Relaxed structures from a DFT study of these cases:
- hydridodimethylaluminium adsorbed on a full inhibitor layer of butanethiol (bound by BuSH → C4H9S* + ½ H2; 6.1 per nm²) on bare Cu(111)
- the reaction [C4H9S]* + AlHMe2 → Me* + [C4H9S]AlHMe (AlHMe2 = hydridodimethylaluminium) at a full inhibitor layer of butanethiol (bound by BuSH → C4H9S* + ½ H2; 6.1 per nm²) on bare Cu(111)
- the reaction AlHMe2 → AlHMe* + Me* (AlHMe2 = hydridodimethylaluminium) at a full inhibitor layer of butanethiol (bound by BuSH → C4H9S* + ½ H2; 6.1 per nm²) on bare Cu(111)
- the reaction AlHMe2 → AlMe2* + H* (AlHMe2 = hydridodimethylaluminium) at a full inhibitor layer of butanethiol (bound by BuSH → C4H9S* + ½ H2; 6.1 per nm²) on bare Cu(111)
- hydridodimethylaluminium adsorbed on a full inhibitor layer of butanethiol (bound by BuSH → C4H9S* + ½ H2; 6.1 per nm²), less one molecule per cell, on bare Cu(111)
- the reaction AlHMe2 → AlMe2* + H* (AlHMe2 = hydridodimethylaluminium) at a full inhibitor layer of butanethiol (bound by BuSH → C4H9S* + ½ H2; 6.1 per nm²), less one molecule per cell, on bare Cu(111)

They can include metastable forms and reference structures, such as a clean host or a free molecule. Learned potentials proposed many of the starting structures, and made any amorphous part.

A slab (AlC34Cu108H79S8), relaxed in r2SCAN+rVV10 with the first 54 atoms held:
230
Lattice="13.0813 0 0 -6.5407 11.3288 0 0 0 30" pbc="T T F"
Cu 2.907 0 6
Cu 7.267 0 6
Cu 11.628 0 6
Cu 0.727 1.259 6
Cu 5.087 1.259 6
Cu 9.448 1.259 6
Cu -1.454 2.518 6
Cu 2.907 2.518 6
Cu 7.267 2.518 6
Cu 0.727 3.776 6
Cu 5.087 3.776 6
Cu 9.448 3.776 6
Cu -1.454 5.035 6
Cu 2.907 5.035 6
Cu 7.267 5.035 6
Cu -3.634 6.294 6
Cu 0.727 6.294 6
Cu 5.087 6.294 6
Cu -1.454 7.553 6
Cu 2.907 7.553 6
Cu 7.267 7.553 6
Cu -3.634 8.811 6
Cu 0.727 8.811 6
Cu 5.087 8.811 6
Cu -5.814 10.07 6
Cu -1.453 10.07 6
Cu 2.907 10.07 6
Cu 1.454 0 8.056
Cu 5.814 0 8.056
Cu 10.174 0 8.056
Cu -0.727 1.259 8.056
Cu 3.634 1.259 8.056
Cu 7.994 1.259 8.056
Cu 1.454 2.518 8.056
Cu 5.814 2.518 8.056
Cu 10.174 2.518 8.056
Cu -0.727 3.776 8.056
Cu 3.634 3.776 8.056
Cu 7.994 3.776 8.056
Cu -2.907 5.035 8.056
Cu 1.454 5.035 8.056
Cu 5.814 5.035 8.056
Cu -0.727 6.294 8.056
Cu 3.634 6.294 8.056
Cu 7.994 6.294 8.056
Cu -2.907 7.553 8.056
Cu 1.454 7.553 8.056
Cu 5.814 7.553 8.056
Cu -5.087 8.811 8.056
Cu -0.727 8.811 8.056
Cu 3.634 8.811 8.056
Cu -2.907 10.07 8.056
Cu 1.454 10.07 8.056
Cu 5.814 10.07 8.056
Cu 2.175 1.248 10.126
Cu 6.535 1.243 10.124
Cu 10.885 1.237 10.121
Cu 0.003 2.518 10.107
Cu 4.354 2.517 10.122
Cu 8.721 2.526 10.098
Cu 2.169 3.732 10.109
Cu 6.52 3.745 10.107
Cu 10.89 3.76 10.094
Cu -0.002 5.022 10.066
Cu 4.353 5.025 10.081
Cu 8.719 5.022 10.095
Cu -2.194 6.282 10.094
Cu 2.166 6.313 10.105
Cu 6.522 6.3 10.102
Cu 0.003 7.525 10.11
Cu 4.354 7.53 10.122
Cu 8.726 7.518 10.102
Cu -2.195 8.808 10.118
Cu 2.174 8.8 10.129
Cu 6.54 8.805 10.123
Cu -4.366 10.056 10.085
Cu 0 10.056 10.119
Cu 4.372 10.072 10.11
Cu -2.167 11.305 10.11
Cu 2.174 11.317 10.082
Cu 6.541 11.318 10.118
Cu 2.867 5.027 12.036
Cu 5.135 1.262 12.139
Cu 9.428 1.271 12.136
Cu 11.601 2.543 12.1
Cu 7.267 2.596 12.149
Cu -1.44 5.021 12.115
Cu 7.267 5.022 12.061
Cu 7.273 7.449 12.142
Cu -1.486 7.499 12.097
Cu -3.652 8.782 12.146
Cu 5.137 8.792 12.133
Cu 2.886 10.119 12.091
Cu -3.649 11.268 12.091
Cu 0.756 1.292 12.164
Cu 2.9 2.551 12.238
Cu 0.738 3.804 12.223
Cu 5.088 3.782 12.189
Cu 9.467 3.766 12.19
Cu 0.737 6.245 12.233
Cu -3.611 6.276 12.201
Cu 5.098 6.282 12.178
Cu 2.891 7.491 12.234
Cu 0.749 8.76 12.17
Cu -5.805 10.121 12.151
Cu -1.472 10.065 12.195
Cu 0.73 11.257 12.151
Cu 5.074 11.311 12.205
H -0.1 5.028 13.135
S 3.758 1.13 13.899
S -0.63 1.198 13.943
S 7.862 1.288 13.898
S 7.854 8.738 13.896
S -0.679 8.825 13.93
S 3.735 8.924 13.874
S 9.438 5.006 14.091
S 4.703 5.056 14.086
Al 2.269 5.067 14.437
H -1.611 4.06 15.014
H -1.555 5.833 15.009
H 9.819 2.069 15.077
H 1.804 2.522 15.117
H 6.792 5.626 15.114
H -3.321 7.911 15.125
C -2.184 4.967 15.227
H 1.795 7.596 15.193
H 1.111 0.174 15.26
H 9.56 0.327 15.295
C 9.071 1.305 15.301
H 6.428 3.908 15.293
C -4.071 8.675 15.341
H 1.01 9.862 15.293
H 6.148 10.57 15.31
H -0.494 10.793 15.288
C 0.028 0.245 15.391
H 5.539 1.679 15.412
C 6.013 4.914 15.395
H 5.494 8.36 15.409
H -3.577 9.651 15.372
C -0.077 9.79 15.392
C 4.453 1.773 15.49
H 4.188 2.83 15.51
C 1.661 3.525 15.51
H 4.086 7.289 15.544
C 4.404 8.329 15.49
H 0.583 3.689 15.615
H 0.576 6.408 15.63
C 1.655 6.579 15.551
H 2.086 3.584 16.522
C 8.338 1.585 16.601
H 7.926 2.598 16.556
H 2.062 6.489 16.568
H 7.82 7.366 16.556
C 8.236 8.38 16.614
H 2.79 9.214 16.593
H 4.28 10.145 16.638
C -0.351 0.933 16.685
H 7.486 0.903 16.693
C 3.896 1.044 16.697
H 2.802 1.054 16.656
H 11.646 1.069 16.717
H 0.089 1.933 16.701
C -2.678 4.989 16.662
H -0.101 8.094 16.697
H -1.585 9.029 16.706
C -0.496 9.113 16.68
C 3.879 9.126 16.669
H 7.383 9.062 16.687
H -2.336 11.321 16.675
H 9.707 4.158 16.821
C 5.473 5.174 16.787
H -3.258 5.904 16.829
H 4.532 4.631 16.935
H 5.237 6.234 16.892
H -0.983 3.977 17.519
H -0.83 5.721 17.492
C -1.541 4.907 17.676
H 7.415 5.291 17.715
H 9.662 0.433 17.836
C 9.228 1.438 17.832
H 10.07 2.135 17.761
H 6.678 3.707 17.786
H -3.119 7.862 17.801
H 1.069 10.031 17.838
H -5.367 11.28 17.849
C 0.102 0.168 17.925
C 6.462 4.774 17.878
C -3.99 8.523 17.87
H -3.594 9.544 17.915
C -0.009 9.856 17.921
C 4.353 1.696 18.001
H 5.448 1.748 18.02
H 4.001 2.733 18.017
H 3.765 7.473 18.032
H 5.315 8.288 18.044
C 4.232 8.462 18
H 6.142 10.524 17.964
H -0.472 10.847 17.965
C 8.48 1.669 19.138
C -2.046 4.972 19.112
H 7.945 7.19 19.142
C 8.318 8.217 19.146
C -0.178 0.947 19.204
C 3.846 0.968 19.239
H 7.632 0.986 19.233
H 0.355 1.902 19.201
H 8.094 2.689 19.198
H 0.179 8.108 19.187
C -0.308 9.086 19.201
C 3.793 9.266 19.217
H 2.711 9.415 19.219
H 4.263 10.252 19.236
H 2.754 0.946 19.258
H 11.837 1.173 19.299
H 10.34 4.154 19.32
C 5.933 5.07 19.274
H -2.577 5.91 19.299
H -1.381 8.915 19.316
H 7.456 8.881 19.251
H -2.344 11.262 19.263
H 5.719 6.135 19.396
H 5.005 4.524 19.462
H -1.226 4.904 19.83
H 9.131 1.51 20.001
H 6.651 4.784 20.046
H -4.138 8.341 20.032
H 0.128 0.393 20.093
H 4.058 8.754 20.144
H 0.041 9.622 20.087
H 4.185 1.455 20.155

A slab (AlC34Cu108H79S8), relaxed in r2SCAN+rVV10 with the first 54 atoms held:
230
Lattice="13.0813 0 0 -6.5407 11.3288 0 0 0 30" pbc="T T F"
Cu 2.907 0 6
Cu 7.267 0 6
Cu 11.628 0 6
Cu 0.727 1.259 6
Cu 5.087 1.259 6
Cu 9.448 1.259 6
Cu -1.454 2.518 6
Cu 2.907 2.518 6
Cu 7.267 2.518 6
Cu 0.727 3.776 6
Cu 5.087 3.776 6
Cu 9.448 3.776 6
Cu -1.454 5.035 6
Cu 2.907 5.035 6
Cu 7.267 5.035 6
Cu -3.634 6.294 6
Cu 0.727 6.294 6
Cu 5.087 6.294 6
Cu -1.454 7.553 6
Cu 2.907 7.553 6
Cu 7.267 7.553 6
Cu -3.634 8.811 6
Cu 0.727 8.811 6
Cu 5.087 8.811 6
Cu -5.814 10.07 6
Cu -1.453 10.07 6
Cu 2.907 10.07 6
Cu 1.454 0 8.056
Cu 5.814 0 8.056
Cu 10.174 0 8.056
Cu -0.727 1.259 8.056
Cu 3.634 1.259 8.056
Cu 7.994 1.259 8.056
Cu 1.454 2.518 8.056
Cu 5.814 2.518 8.056
Cu 10.174 2.518 8.056
Cu -0.727 3.776 8.056
Cu 3.634 3.776 8.056
Cu 7.994 3.776 8.056
Cu -2.907 5.035 8.056
Cu 1.454 5.035 8.056
Cu 5.814 5.035 8.056
Cu -0.727 6.294 8.056
Cu 3.634 6.294 8.056
Cu 7.994 6.294 8.056
Cu -2.907 7.553 8.056
Cu 1.454 7.553 8.056
Cu 5.814 7.553 8.056
Cu -5.087 8.811 8.056
Cu -0.727 8.811 8.056
Cu 3.634 8.811 8.056
Cu -2.907 10.07 8.056
Cu 1.454 10.07 8.056
Cu 5.814 10.07 8.056
Cu 2.175 1.249 10.124
Cu 6.535 1.244 10.122
Cu 10.886 1.236 10.119
Cu 0.004 2.52 10.103
Cu 4.353 2.518 10.12
Cu 8.723 2.526 10.096
Cu 2.168 3.734 10.105
Cu 6.521 3.744 10.105
Cu 10.891 3.762 10.091
Cu 0 5.023 10.063
Cu 4.355 5.025 10.078
Cu 8.72 5.022 10.091
Cu -2.193 6.283 10.09
Cu 2.168 6.315 10.102
Cu 6.523 6.3 10.1
Cu 0.004 7.525 10.106
Cu 4.355 7.531 10.12
Cu 8.727 7.519 10.097
Cu -2.194 8.809 10.116
Cu 2.173 8.8 10.125
Cu 6.54 8.805 10.12
Cu -4.365 10.058 10.081
Cu 0 10.057 10.118
Cu 4.373 10.072 10.108
Cu -2.167 11.306 10.108
Cu 2.174 11.319 10.078
Cu 6.541 11.319 10.117
Cu 2.867 5.029 12.03
Cu 5.133 1.264 12.134
Cu 9.428 1.268 12.134
Cu 11.602 2.543 12.092
Cu 7.271 2.594 12.146
Cu -1.439 5.021 12.112
Cu 7.269 5.021 12.055
Cu 7.276 7.449 12.138
Cu -1.481 7.498 12.092
Cu -3.65 8.783 12.14
Cu 5.139 8.791 12.129
Cu -5.804 10.122 12.145
Cu 2.883 10.114 12.081
Cu -3.649 11.269 12.086
Cu 0.731 11.258 12.147
Cu 0.753 1.292 12.16
Cu 2.897 2.556 12.234
Cu 0.737 3.805 12.224
Cu 5.09 3.781 12.184
Cu 9.47 3.766 12.186
Cu 0.739 6.246 12.232
Cu -3.608 6.278 12.191
Cu 5.099 6.281 12.176
Cu 2.895 7.496 12.232
Cu 0.747 8.759 12.167
Cu -1.471 10.07 12.196
Cu 5.071 11.309 12.209
H -0.098 5.026 13.133
S 3.75 1.141 13.893
S -0.624 1.194 13.942
S 7.857 1.284 13.897
S 7.857 8.741 13.888
S -0.67 8.843 13.931
S 3.744 8.929 13.876
S 4.702 5.048 14.084
S 9.437 5.016 14.077
Al 2.275 5.046 14.44
H -1.603 4.103 15.017
H -1.586 5.879 15.029
H 9.812 2.076 15.077
H 1.806 2.507 15.142
H 6.785 5.609 15.137
H -3.313 7.907 15.108
C -2.198 4.995 15.231
H 1.78 7.578 15.166
H 1.127 0.187 15.257
H 9.571 0.328 15.281
C 9.073 1.302 15.296
H 6.42 3.888 15.295
C -4.065 8.669 15.329
H 1.044 9.836 15.297
H 6.177 10.562 15.3
H -0.443 10.795 15.306
C 0.043 0.243 15.387
H 5.54 1.672 15.403
C 6.004 4.893 15.402
H 5.503 8.328 15.397
H -3.572 9.645 15.367
C -0.043 9.784 15.399
C 4.454 1.762 15.489
H 4.186 2.817 15.527
C 1.67 3.514 15.529
C 1.653 6.565 15.542
H 4.08 7.276 15.534
C 4.413 8.31 15.485
H 0.593 3.683 15.638
H 0.577 6.383 15.637
H 2.102 3.579 16.537
H 7.834 7.347 16.538
C 8.34 1.564 16.6
H 7.913 2.571 16.564
H 2.075 6.493 16.554
C 8.246 8.362 16.602
H 2.816 9.199 16.607
H 4.307 10.129 16.631
C -0.347 0.916 16.686
H 7.499 0.869 16.691
H 2.812 1.027 16.656
C 3.906 1.016 16.69
H 11.647 1.028 16.721
H 0.072 1.925 16.706
C -2.711 4.991 16.66
H -0.088 8.082 16.693
H -1.56 9.038 16.715
H 7.391 9.04 16.682
C -0.469 9.106 16.685
C 3.905 9.11 16.67
H -2.326 11.293 16.651
H 9.708 4.129 16.806
C 5.449 5.139 16.791
H -3.332 5.879 16.823
H 4.518 4.576 16.931
H 5.188 6.193 16.896
H -0.975 4.06 17.528
H -0.919 5.811 17.529
C -1.586 4.956 17.691
H 7.387 5.278 17.722
H 9.679 0.419 17.827
C 9.238 1.422 17.827
H 10.075 2.125 17.751
H 6.657 3.69 17.811
H -3.107 7.838 17.78
H 1.113 10.002 17.836
H -5.341 11.274 17.829
C 0.127 0.152 17.918
C 6.436 4.758 17.889
C -3.977 8.5 17.856
H -3.579 9.52 17.904
C 0.034 9.835 17.927
C 4.374 1.649 17.999
H 5.47 1.695 18.01
H 4.027 2.687 18.03
H 3.815 7.457 18.036
H 5.36 8.283 18.03
C 4.276 8.45 17.997
H 6.176 10.504 17.958
H -0.42 10.829 17.98
C 8.498 1.649 19.138
C -2.115 4.972 19.119
H 7.954 7.165 19.12
C 8.335 8.189 19.133
C -0.143 0.924 19.203
C 3.874 0.908 19.232
H 7.657 0.957 19.241
H 0.383 1.883 19.197
H 8.101 2.665 19.197
H 0.225 8.08 19.183
H 7.481 8.861 19.249
C -0.259 9.06 19.205
C 3.843 9.251 19.218
H 2.76 9.391 19.232
H 4.305 10.241 19.232
H -2.319 11.201 19.24
H 2.782 0.891 19.262
H 11.872 1.139 19.314
H 10.317 4.112 19.306
C 5.905 5.067 19.282
H -2.703 5.874 19.309
H -1.333 8.891 19.324
H 5.689 6.132 19.394
H 4.977 4.521 19.473
H -1.304 4.942 19.849
H 9.157 1.5 19.996
H -4.114 8.299 20.017
H 0.18 0.368 20.086
H 6.622 4.788 20.057
H 4.123 8.742 20.143
H 0.096 9.591 20.091
H 4.226 1.383 20.151
